First-principles data

Compound  Case  Functional  Remark  Vacuum level offset between the modified and unmodified surfaces (modified minus unmodified), referenced to the bulk-like region of the slab [eV]
(11̄02) surface of α-Al₂O₃ with 4.1 HF per nm² adsorbed on the clean surface  periodic surface cell, 1.22 nm² in area  HSE06//r²SCAN+rVV10  -  1.46
Si₀.₅Ge₀.₅(100) with 6.5 O atoms per nm² adsorbed onto its 2×1 phase of doubly H-occupied dimers (one H on each atom)  periodic surface cell, 1.23 nm² in area  rev-vdW-DF2//r²SCAN+rVV10  a rebuilt layer, which a real surface needn't reach; one random arrangement of the alloy; r2SCAN+rVV10 missed its lab check on level shifts  0.14
tetragonal SrTiO₃(001) (SrO termination), clean at the outset, after O→Cl exchange of 2.5 O per nm² with 2 Cl per O removed  periodic surface cell, 1.21 nm² in area  RPBE//r²SCAN+rVV10  a rebuilt layer, which a real surface needn't reach  2.87
structurally rearranged OH-functionalized amorphous SiO₂ that has adsorbed 2.8 HF molecules per square nanometer  periodic surface cell, 1.45 nm² in area  rev-vdW-DF2//r²SCAN+rVV10  a rebuilt layer, which a real surface needn't reach; one patch of a glass that a learned potential made  0.48
Cl-exchanged Ge(111):H (one H per top Ge atom) with 0.8 H per nm² converted to Cl  periodic surface cell, 1.25 nm² in area  RPBE//r²SCAN+rVV10  r2SCAN+rVV10 missed its lab check on level shifts  0.30
(001)-oriented anatase-phase TiO₂ with HCl adsorbed on its previously bare surface at an areal density of 0.8 nm⁻²  periodic surface cell, 1.28 nm² in area  RPBE//r²SCAN+rVV10  a rebuilt layer, which a real surface needn't reach; the starting surface has a lower form  0.53
bare InP(110) following bromine adsorption, 5.4 × 10¹⁴ cm⁻² Br added  periodic surface cell, 1.47 nm² in area  r²SCAN+rVV10  a rebuilt layer, which a real surface needn't reach; this method missed its lab check on level shifts  1.27
OH-covered amorphous HfO₂ (6.7 nm⁻²) at a HCl coverage of 1.7 nm⁻²  periodic surface cell, 1.20 nm² in area  HSE06//r²SCAN+rVV10  a rebuilt layer, which a real surface needn't reach; one patch of a glass that a learned potential made  0.77
bare GaAs(110) following bromine adsorption, 8.9 × 10¹⁴ cm⁻² Br added  periodic surface cell, 1.35 nm² in area  HSE06//r²SCAN+rVV10  a rebuilt layer, which a real surface needn't reach; r2SCAN+rVV10 missed its lab check on level shifts  0.83
GaN(0001) with 75% of the surface Ga atoms terminated by NH₂ and 25% by NH₃, after adsorption of 7.6 HF/nm²  periodic surface cell, 1.05 nm² in area  RPBE//r²SCAN+rVV10  the polar slab has an unscreened field  0.56
initially bare m-WO₃(001) after substitution of 2.8 O/nm² by 2 Br per O removed  periodic surface cell, 1.08 nm² in area  rev-vdW-DF2//r²SCAN+rVV10  -  -0.08
rearranged form of bare monoclinic ZrO2(001), after replacing 11.2 O per nm² by S  periodic surface cell, 1.07 nm² in area  r²SCAN+rVV10  a rebuilt layer, which a real surface needn't reach  0.49
hydroxylated rutile SnO₂(110) with 4.7 terminal and 4.7 bridging OH per nm², after replacement of 0.8 OH per nm² by Br  periodic surface cell, 1.29 nm² in area  RPBE//r²SCAN+rVV10  sensitive to the slab's thickness  0.17
partially Br-exchanged AlN(101̄0) (2.2 NH₂ per nm² replaced by Br), originally with one NH₂ on each top Al and one H on each top N  periodic surface cell, 0.93 nm² in area  rev-vdW-DF2//r²SCAN+rVV10  -  0.91
initially bare diamond(100), with symmetric dimers (2×1), after adsorbing 7.9 HF per nm²  periodic surface cell, 1.01 nm² in area  RPBE//r²SCAN+rVV10  r2SCAN+rVV10 missed its lab check on level shifts; r2SCAN+rVV10's magnetism here may be an artefact  -0.35
clean p(2×2)-reconstructed Si(100) surface with asymmetric (buckled) dimers after uptake of 6.8 N atoms/nm²  periodic surface cell, 1.18 nm² in area  rev-vdW-DF2//r²SCAN+rVV10  a rebuilt layer, which a real surface needn't reach; r2SCAN+rVV10 missed its lab check on level shifts  0.19
amorphous Si₃N₄ with NH₂ and NH (rearranged, 6.9 HF adsorbed per nm²)  periodic surface cell, 1.16 nm² in area  r²SCAN+rVV10  a rebuilt layer, which a real surface needn't reach; one patch of a glass that a learned potential made; the starting surface has a lower form  0.37
originally adsorbate-free amorphous InGaZnO₄ following oxygen-to-chlorine exchange (7.7 O removed per nm², 2 Cl added per O removed)  periodic surface cell, 1.16 nm² in area  HSE06//r²SCAN+rVV10  a rebuilt layer, which a real surface needn't reach; one patch of a glass that a learned potential made  1.92
clean (110) surface of rutile-phase GeO₂ following HF adsorption to a coverage of 0.9 molecules/nm²  periodic surface cell, 1.07 nm² in area  RPBE//r²SCAN+rVV10  sensitive to the slab's thickness  -0.08
initially bare (100)-oriented MgO after a surface uptake of 11.4 × 10¹⁴ HBr/cm²  periodic surface cell, 1.41 nm² in area  rev-vdW-DF2//r²SCAN+rVV10  a rebuilt layer, which a real surface needn't reach  2.87
Br-for-H exchanged 4H-SiC(0001) (1.0 per nm²) starting from one H on every top Si  periodic surface cell, 0.98 nm² in area  RPBE//r²SCAN+rVV10  on the hexagonally stacked one of this polytype's two terraces; r2SCAN+rVV10 missed its lab check on level shifts  0.13